Simulation summary

Task: estimate the r²SCAN result for Zr3Si4Se (Pmmn, no. 59).
Answer: shear modulus 89 GPa and Young modulus 215 GPa